DFT results

3C-aluminum nitride, uniaxially strained by -2% along [001] by DFT (PBE) => calculated band gap 3.16 eV [measured: unstrained AlN (zincblende, F-43m): band gap = 5.4 eV (indirect)]
tetragonal Cu2CdHfO4 [P4mm, no. 99] by DFT (PBE) (remark: doubtful: it includes the strain energy of another functional's geometry) => formation energy -1.22 eV per atom
monoclinic TaWMoP3 [Cm, no. 8] by PET-OMAD-S (machine-learned potential) => volume 14.6 Å³ per atom
tetragonal BaCaCd2O4 [P4/mmm, no. 123] by SevenNet-0 (machine-learned potential) => volume 16.5 Å³ per atom
ScSbSeTe2, nanosheet, -2.4% in-plane biaxial strain by PET-OMAD-S (machine-learned potential) => energy relative to the unstrained cell 7.178 meV/atom, mean in-plane stress, positive in tension -1.742 N/m
cubic PtBi (platinum monobismuthide) [Pm-3m, no. 221] by MACE-MPA-0 (machine-learned potential) => energy relative to the P63/mmc structure 258.1 meV/atom
zinc-blende gallium(III) arsenide, ε_biax = -2.4% in the (001) plane by GFN1-xTB (tight binding) => energy relative to the unstrained cell 7.630 meV/atom, mean in-plane stress, positive in tension -2.194 GPa
Mn2CoAgSb2 [R3m] by DFT (PBEsol) (remark: doubtful: it includes the strain energy of another functional's geometry) => formation energy 0.11 eV per atom